{"compound": "SnSSe/HfSe2 heterobilayer (SnSSe on top, S-Sn-Se from the bottom) with the top layer slid 5/6 of the long cell diagonal from AbC CbA stacking", "system": "site labels read bottom to top with capitals for anions, layers strained to one common lattice, AbC AcB stacking at 1/3", "method": "r2SCAN+rVV10", "remark": "not checked against measurements", "stacking energy with respect to AbC AcB [meV per unit cell]": 50.57, "interlayer distance between facing atomic planes [Å]": 3.471, "electrostatic potential offset between vacuum plateaus (top minus bottom) [mV]": 314.0}